DD-PBE0 on HSE06 geometries gives a vacancy–Zr defect pair (V<sub>Al</sub>–Zr<sub>Al</sub>) in w-AlN (charge -1, spin 1/2, about C1 symmetry, nucleus: N with 3 Al at 1.87 to 1.89 Å, with the most spin) an isotropic hyperfine parameter A<sub>iso</sub> of ¹⁴N of 28.3 MHz, a ¹⁴N dipolar HFCC A<sub>dip</sub> (A∥ = A<sub>iso</sub> + 2A_dip) of 37.7 MHz, a ¹⁴N quadrupole coupling constant e²qQ/h of 5.53 MHz and a Voronoi atomic spin population ρ of 0.834 electrons.